Calculated properties

r²SCAN gives Ga substituting for Al (site 1 of 3) in Ag5Al3 in R3m (1 in 12) an a of 2.924 Å, a unit-cell edge length c of 54.10 Å, an average distance from the dopant site to its 12 nearest neighbors of 2.848 Å and an atomic volume change ΔΩ/Ω0 of 0.041 %. WC predicts that the Al2GeO5(001) surface in Cmcm (d_slab = 4.7 Å) (remark: doubtful: it includes the strain energy of another functional's geometry) has a specific surface energy of 2.1 J/m². PBEsol gives BaMg2AuZn in I4mm a DOS within ~0.4 eV of EF of 0.635 states/eV per atom. PET-OMAD-S (machine-learned potential) gives the point defect v_Sn (q = 0) in CuSnSb2 in I-42d (relative to the pure elements, supercell of 32 atoms) a formation enthalpy of 1.8 eV. PET-OMat-S (machine-learned potential) predicts that the point defect Cr_V in Hf2VTe6 in P-1 (site fraction 1/4) (remark: doubtful: it includes the strain energy of another functional's geometry) has a substitution energy of 0.2 eV. PBEsol predicts that the point defect Nb_Ta (site 2 of 2) in Ta3Mo8 in C2/m (site fraction 1/9) has a DOS within ~0.4 eV of EF of 0.496 states/eV per atom. r²SCAN predicts that MgZr3N in Pm-3m has an a of 4.519 Å. r2SCAN+D3(BJ) gives the point defect C_In (site 2 of 2) in rhombohedral InSe (site fraction 1/14) an a of 3.972 Å, a unit-cell edge length c of 25.11 Å, an average distance from the dopant site to its 4 nearest neighbors of 2.149 Å and an atomic volume change ΔΩ/Ω0 of -3.596 %.